Simulation summary

Compound & Space group & Method & Remark & Result & measured \\
\hline
BaSrPbV2O8 & R3m, #160 & HSE06 hybrid DFT & - & calculated density 5.572 g/cm3; average nearest-neighbor distance ⟨d_NN⟩ 1.873 Å; lattice parameter along the a axis 5.714 Å; unit-cell edge length c 20.93 Å; average nearest-neighbor distance around Ba (CN = 10) 2.859 Å; average nearest-neighbor distance around Pb (CN = 10) 2.861 Å & - \\
Cu8Zn2GaGe & P-1, #2 & GGA-PBEsol & - & calculated density 8.747 g/cm3; average nearest-neighbor distance ⟨d_NN⟩ 2.546 Å; lattice parameter along the a axis 4.508 Å; cell parameter along the b axis 5.449 Å; unit-cell edge length c 6.657 Å; average nearest-neighbor distance around Ga (CN = 12) 2.606 Å & - \\
Zn2Sn2SiGeO10 & C2 & r2SCAN meta-GGA & - & calculated density 5.127 g/cm3; average nearest-neighbor distance ⟨d_NN⟩ 1.779 Å; lattice parameter along the a axis 7.580 Å; cell parameter along the b axis 8.276 Å; unit-cell edge length c 7.439 Å; β angle of the conventional unit cell 119.2 ° & - \\
FeIn3 & P42/mnm, #136 & r2SCAN meta-GGA & - & calculated density 7.966 g/cm3; average nearest-neighbor distance ⟨d_NN⟩ 2.607 Å; lattice parameter along the a axis 6.825 Å; unit-cell edge length c 7.165 Å; average nearest-neighbor distance around Fe (CN = 9) 2.695 Å & - \\
Ag3InGa2Se6 & C2/m, #12 & GGA-PBEsol & - & calculated density 7.159 g/cm3; average nearest-neighbor distance ⟨d_NN⟩ 2.668 Å; lattice parameter along the a axis 6.644 Å; cell parameter along the b axis 11.49 Å; unit-cell edge length c 6.770 Å; β angle of the conventional unit cell 109.2 ° & - \\
Cu2Sn2AsP2Sb & C2 & r2SCAN meta-GGA & - & calculated density 5.482 g/cm3; average nearest-neighbor distance ⟨d_NN⟩ 2.380 Å; lattice parameter along the a axis 13.00 Å; cell parameter along the b axis 5.640 Å; unit-cell edge length c 5.676 Å; β angle of the conventional unit cell 114.9 ° & - \\
ZrMnZn3Cu & R3m, #160 & GGA-PBEsol & - & calculated density 7.941 g/cm3; average nearest-neighbor distance ⟨d_NN⟩ 2.592 Å; lattice parameter along the a axis 4.957 Å; unit-cell edge length c 11.96 Å; average nearest-neighbor distance around Zn (CN = 6) 2.471 Å; average nearest-neighbor distance around Cu (CN = 6) 2.454 Å & - \\
Cs2KHSe2O8 & C2/m & HSE06 hybrid DFT & - & calculated density 3.660 g/cm3; average nearest-neighbor distance ⟨d_NN⟩ 1.835 Å; lattice parameter along the a axis 11.13 Å; cell parameter along the b axis 6.144 Å; unit-cell edge length c 8.756 Å; β angle of the conventional unit cell 116.3 ° & - \\
Al2Ga4SeS5 & Cm, #8 & HSE06+D3 & - & calculated density 3.490 g/cm3; average nearest-neighbor distance ⟨d_NN⟩ 2.326 Å; lattice parameter along the a axis 18.77 Å; cell parameter along the b axis 3.613 Å; unit-cell edge length c 9.039 Å; β angle of the conventional unit cell 117.4 ° & - \\
Fe12PdPt3 & Im-3m & GGA-PBEsol & - & calculated density 11.41 g/cm3; average nearest-neighbor distance ⟨d_NN⟩ 2.594 Å; lattice parameter along the a axis 7.345 Å; average nearest-neighbor distance around Pt (CN = 12) 2.598 Å; average nearest-neighbor distance around Pd (CN = 12) 2.594 Å & - \\
Pd4Pt2AlIn & I4/mmm & r2SCAN meta-GGA & - & calculated density 12.96 g/cm3; average nearest-neighbor distance ⟨d_NN⟩ 2.788 Å; lattice parameter along the a axis 5.581 Å; unit-cell edge length c 7.877 Å; average nearest-neighbor distance around Pd (CN = 12) 2.789 Å; average nearest-neighbor distance around Pt (CN = 12) 2.789 Å & - \\
MnCo2Ni2Pt3 & Cm, #8 & r2SCAN meta-GGA & - & calculated density 13.89 g/cm3; average nearest-neighbor distance ⟨d_NN⟩ 2.560 Å; lattice parameter along the a axis 5.318 Å; cell parameter along the b axis 8.609 Å; unit-cell edge length c 5.240 Å; β angle of the conventional unit cell 119.3 ° & - \\
Ba2Ag6In & P-3m1, #164 & r2SCAN meta-GGA & - & calculated density 7.661 g/cm3; average nearest-neighbor distance ⟨d_NN⟩ 2.986 Å; lattice parameter along the a axis 6.408 Å; unit-cell edge length c 6.320 Å; average nearest-neighbor distance around Ba (CN = 18) 3.667 Å & - \\
LuScFe4C4 & F222, #22 & r2SCAN meta-GGA & - & calculated density 7.759 g/cm3; average nearest-neighbor distance ⟨d_NN⟩ 1.973 Å; lattice parameter along the a axis 5.967 Å; cell parameter along the b axis 8.137 Å; unit-cell edge length c 8.662 Å; average nearest-neighbor distance around Fe (CN = 4) 1.909 Å & - \\
PbGe11O16 & C222, #21 & r2SCAN meta-GGA & - & calculated density 5.416 g/cm3; average nearest-neighbor distance ⟨d_NN⟩ 1.930 Å; lattice parameter along the a axis 11.44 Å; cell parameter along the b axis 11.59 Å; unit-cell edge length c 5.837 Å; average nearest-neighbor distance around Pb (CN = 3) 2.126 Å & - \\
CaLaY2C8 & Imma, #74 & r2SCAN meta-GGA & - & calculated density 4.136 g/cm3; average nearest-neighbor distance ⟨d_NN⟩ 1.691 Å; lattice parameter along the a axis 5.356 Å; cell parameter along the b axis 5.359 Å; unit-cell edge length c 25.34 Å; average nearest-neighbor distance around La (CN = 10) 2.732 Å & - \\
TaTi3Ru2Rh2Co4Al4 & Fmm2, #42 & GGA-PBEsol & - & calculated density 8.544 g/cm3; average nearest-neighbor distance ⟨d_NN⟩ 2.560 Å; lattice parameter along the a axis 8.380 Å; cell parameter along the b axis 8.380 Å; unit-cell edge length c 11.91 Å; average nearest-neighbor distance around Ti (CN = 8) 2.566 Å & - \\
NiPt7Sn8 & P-3m1 & r2SCAN meta-GGA & - & calculated density 12.37 g/cm3; average nearest-neighbor distance ⟨d_NN⟩ 2.696 Å; lattice parameter along the a axis 8.226 Å; unit-cell edge length c 5.439 Å; average nearest-neighbor distance around Pt (CN = 8) 2.740 Å; average nearest-neighbor distance around Ni (CN = 8) 2.680 Å & - \\
TiV2SnO & Cmcm, #63 & r2SCAN meta-GGA & - & calculated density 6.657 g/cm3; average nearest-neighbor distance ⟨d_NN⟩ 2.183 Å; lattice parameter along the a axis 3.365 Å; cell parameter along the b axis 10.56 Å; unit-cell edge length c 7.989 Å; average nearest-neighbor distance around Ti (CN = 2) 2.025 Å & - \\
Na3Ba2CaSb2Bi & Amm2 & HSE06 hybrid DFT & - & calculated density 4.590 g/cm3; average nearest-neighbor distance ⟨d_NN⟩ 3.289 Å; lattice parameter along the a axis 4.971 Å; cell parameter along the b axis 14.29 Å; unit-cell edge length c 8.518 Å; average nearest-neighbor distance around Ba (CN = 15) 3.915 Å & - \\
dicobalt boride (Co2B) & I4/mmm, #139 & r2SCAN meta-GGA & - & calculated density 7.631 g/cm3; average nearest-neighbor distance ⟨d_NN⟩ 2.087 Å; average nearest-neighbor distance around B (CN = 6) 2.087 Å & Co2B (I4/mcm): density = 8100 kg/m³ \\
NiRu3Co4Si3Ge & Pm, #6 & r2SCAN meta-GGA & - & calculated density 9.042 g/cm3; average nearest-neighbor distance ⟨d_NN⟩ 2.332 Å; lattice parameter along the a axis 5.005 Å; cell parameter along the b axis 4.011 Å; unit-cell edge length c 6.907 Å; β angle of the conventional unit cell 92.22 ° & - \\
Fe2CoSi & I4/mmm, #139 & GGA-PBEsol & - & calculated density 7.868 g/cm3; average nearest-neighbor distance ⟨d_NN⟩ 2.388 Å; average nearest-neighbor distance around Fe (CN = 8) 2.388 Å; average nearest-neighbor distance around Co (CN = 8) 2.388 Å & - \\
ordered MgHf1.5Ti0.5O5 & Cm, #8 & r2SCAN meta-GGA & - & calculated density 6.488 g/cm3; average nearest-neighbor distance ⟨d_NN⟩ 1.973 Å; lattice parameter along the a axis 10.13 Å; cell parameter along the b axis 3.903 Å; unit-cell edge length c 10.26 Å; β angle of the conventional unit cell 90.92 ° & - \\
Pu2Zn3Pd & R-3m, #166 & GGA-PBEsol & not the ground state & calculated density 12.27 g/cm3; average nearest-neighbor distance ⟨d_NN⟩ 2.801 Å; lattice parameter along the a axis 5.284 Å; unit-cell edge length c 13.28 Å; average nearest-neighbor distance around Zn (CN = 6) 2.657 Å; average nearest-neighbor distance around Pd (CN = 6) 2.688 Å & - \\
Co2NiGa & P4/mmm & GGA-PBEsol & - & calculated density 9.258 g/cm3; average nearest-neighbor distance ⟨d_NN⟩ 2.452 Å; average nearest-neighbor distance around Co (CN = 12) 2.501 Å; average nearest-neighbor distance around Ni (CN = 12) 2.501 Å & - \\
Ru4AlGe5 & Amm2 & r2SCAN meta-GGA & - & calculated density 9.253 g/cm3; average nearest-neighbor distance ⟨d_NN⟩ 2.583 Å; lattice parameter along the a axis 4.508 Å; cell parameter along the b axis 4.511 Å; unit-cell edge length c 14.02 Å; average nearest-neighbor distance around Al (CN = 14) 2.802 Å & - \\
CaTa3O8 & Cm, #8 & r2SCAN meta-GGA & - & calculated density 6.838 g/cm3; average nearest-neighbor distance ⟨d_NN⟩ 1.948 Å; lattice parameter along the a axis 13.20 Å; cell parameter along the b axis 3.912 Å; unit-cell edge length c 6.928 Å; β angle of the conventional unit cell 105.2 ° & - \\
hafnium(IV) selenide (HfSe2) & Pca21, #29 & r2SCAN meta-GGA & - & calculated density 8.178 g/cm3; average nearest-neighbor distance ⟨d_NN⟩ 2.637 Å; lattice parameter along the a axis 6.662 Å; cell parameter along the b axis 6.355 Å; unit-cell edge length c 6.454 Å; average nearest-neighbor distance around Hf (CN = 7) 2.739 Å & HfSe2 (P-3m1): density = 7.46 g/cm³ \\
InAlGa2P3Sb & Pm & r2SCAN meta-GGA & - & calculated density 4.334 g/cm3; average nearest-neighbor distance ⟨d_NN⟩ 2.426 Å; lattice parameter along the a axis 7.029 Å; cell parameter along the b axis 4.061 Å; unit-cell edge length c 13.52 Å; β angle of the conventional unit cell 100.0 ° & - \\
Cd2ZnS2Se & Cmc21, #36 & GGA-PBEsol & - & calculated density 5.022 g/cm3; average nearest-neighbor distance ⟨d_NN⟩ 2.409 Å; lattice parameter along the a axis 12.15 Å; cell parameter along the b axis 7.073 Å; unit-cell edge length c 6.668 Å; average nearest-neighbor distance around Zn (CN = 4) 2.383 Å & - \\
Na2LiBa3SbBi2 & Amm2, #38 & GGA-PBEsol & - & calculated density 5.400 g/cm3; average nearest-neighbor distance ⟨d_NN⟩ 3.283 Å; lattice parameter along the a axis 5.047 Å; cell parameter along the b axis 14.78 Å; unit-cell edge length c 8.281 Å; average nearest-neighbor distance around Na (CN = 12) 3.638 Å & - \\